Formula & Space group & Case & Functional & Remark & Result \\
\hline
tetragonal AIS & - & Co replacing In (Co_{In}), 1/8 substitution & M11 & - & calculated E_gap (HOMO-LUMO) 5.748 eV; total magnetic moment per cell 4 μB; maximum site-projected spin moment 3.098 μB \\
CrPS3Te & - & Zn substituting for Cr in a sheet, 1 in 6 & DFT-LDA & - & calculated E_gap (HOMO-LUMO) 0.100 eV \\
kagome-staircase nickel orthovanadate & - & Li replacing vanadium (Li_{V}), 1/4 substitution & BLYP & doubtful: the moment doesn't fit the electron count, so bands are partly filled on this k-mesh & calculated E_gap (HOMO-LUMO) 0.000 eV \\
Hg2Cd2STe3 & No. 160 & Cl replacing S (Cl_{S}), 1/4 substitution & r²SCAN & - & calculated E_gap (HOMO-LUMO) 0.000 eV \\
Ga2In2As3Sb & No. 25 & - & rVV10 & - & calculated E_gap (HOMO-LUMO) 0.017 eV \\
SnSi2Ge3 & No. 186 & neutral vacant Ge site (Va_{Ge}) (next to 4 Si), 36-atom host supercell & HSE & doubtful: the moment doesn't fit the electron count, so bands are partly filled on this k-mesh & calculated E_gap (HOMO-LUMO) 0.000 eV; total magnetic moment per cell 1 μB; maximum site-projected spin moment 0.130 μB \\
Sn2Zn2NAs3 & No. 5 & Si replacing As (Si_{As}) (site 1 of 2), 1/12 substitution & HSE & - & calculated E_gap (HOMO-LUMO) 0.076 eV; total magnetic moment per cell 1 μB; maximum site-projected spin moment 0.263 μB \\
In6Al2P7Sb & R3m & neutral In vacancy (site 6 of 6), 48-atom cell & LC-ωPBE & doubtful: the run may have ended in a false, metastable or unconverged electronic or spin state & calculated E_gap (HOMO-LUMO) 0.000 eV; total magnetic moment per cell 1 μB; maximum site-projected spin moment 0.570 μB \\